Calculations on Nb<sub>2</sub>Al<sub>2</sub>Mg<sub>3</sub>BaO<sub>12</sub> [I4mm] with r2SCAN (remark: doubtful) yield a direction-averaged hole mass m<sub>h</sub> (harmonic mean) of 1.251 m0.
Calculations on HfSiC2 [P3m1] with revPBE yield a direction-averaged hole mass m<sub>h</sub> (harmonic mean) of 1.077 m0.
With LDA, we obtain for Sn2SeO3 [R-3m] (remark: doubtful) a direction-averaged hole mass m<sub>h</sub> (harmonic mean) of 2.421 m0.
With vdW-DF-cx, we obtain for cubic BaTiO3 [Pm-3m] (+1% uniaxial strain along [110], other dimensions held) (remark: doubtful) a direction-averaged hole mass m<sub>h</sub> (harmonic mean) of 1.118 m0.
Calculations on Ag4HfSe2S2 [P-421m] with PBE yield a direction-averaged hole mass m<sub>h</sub> (harmonic mean) of 1.882 m0.
Calculations on FeLi<sub>2</sub>O<sub>3</sub> [Cmc2<sub>1</sub>] (biaxially strained by -1% in the (100) plane) with PBEsol (remark: doubtful: the gap is so narrow that the bands may be inverted) yield a direction-averaged hole mass m<sub>h</sub> (harmonic mean) of 4.180 m0.
With r2SCAN, we obtain for WNa<sub>2</sub>O<sub>4</sub> [Cmcm] (remark: doubtful) a direction-averaged hole mass m<sub>h</sub> (harmonic mean) of 3.693 m0.
Calculations on SnGeSi2O8 [Pm] (+2.4% uniaxial strain along [001], other dimensions held) with r2SCAN yield a direction-averaged hole mass m<sub>h</sub> (harmonic mean) of 1.476 m0, a strain energy per atom of 5.596 meV per atom and an applied uniaxial stress (σ > 0 for tension) of 8.570 GPa.
With TASK, we obtain for PbMgSSe [Pmm2] (remark: doubtful) a direction-averaged hole mass m<sub>h</sub> (harmonic mean) of 0.660 m0.
Calculations on GaAl3N4 [Pm] (+3.6% shear strain between [100] and [010]) with PBEsol yield a direction-averaged hole mass m<sub>h</sub> (harmonic mean) of 0.726 m0, a strain energy per atom of 4.475 meV per atom and a shearing stress (τ) of 3.727 GPa.
Calculations on TiHfO<sub>4</sub> [C2/m] (biaxially strained by +0.8% in the (001) plane) with rev-vdW-DF2 (remark: doubtful) yield a direction-averaged hole mass m<sub>h</sub> (harmonic mean) of 1.918 m0.
Calculations on LiNaSO [P3m1] with PBE yield a direction-averaged hole mass m<sub>h</sub> (harmonic mean) of 1.136 m0.
With LDA, we obtain for YScAl2N4 [Pmm2] (-3% biaxial strain in the (001) plane) a direction-averaged hole mass m<sub>h</sub> (harmonic mean) of 0.425 m0.
Calculations on Ti<sub>2</sub>HfSiO<sub>8</sub> [Pmmm] with PBEsol yield a direction-averaged hole mass m<sub>h</sub> (harmonic mean) of 2.360 m0.
Calculations on Al<sub>2</sub>BiLuO<sub>6</sub> [R3] (+2.4% (0001) biaxial strain, out-of-plane dimension fixed) with PBEsol yield a direction-averaged hole mass m<sub>h</sub> (harmonic mean) of 1.717 m0.
With PBEsol, we obtain for AlYLa<sub>2</sub>O<sub>6</sub> [P4/mmm] (remark: doubtful) a direction-averaged hole mass m<sub>h</sub> (harmonic mean) of 0.681 m0.